Simulation summary

crystal	case	method	remark	BE(Co 2p3/2) relative to the Fermi edge with single-line experimental calibration [eV]
Co(0001) (clean surface)	surface Co atom (bonded to 9 Co, and to Zn of the adsorbate; level with the adsorbate-free surface's top heavy atom; one of 3 alike) beside reacted ZnMe2 (split into CH3Zn (on Co) and CH3 (on Co)), surface coverage 1.19 nm⁻²	RPBE ΔSCF on r2SCAN+rVV10 geometries	its lab check passed, but had no case like this; its calibration, in a metal, may not carry over; other products may be lower; about the mean of a spin-split line	778.18
Pt(111) (clean surface)	Co atom (in C11H10Co2O5; bonded to 4 C, and to Pt of the surface) of the adsorbed product of the step CCTBA → CO* + C11H10Co2O5* (CCTBA dissociates at its Co-C bond), surface coverage 0.94 nm⁻²	PBEsol ΔSCF on r2SCAN+rVV10 geometries	its lab check passed, but had no case like this; the program warned about the relaxation's electronic state; its calibration, in a metal, may not carry over; the product may have lower forms; less sure for a transition metal in a compound	779.16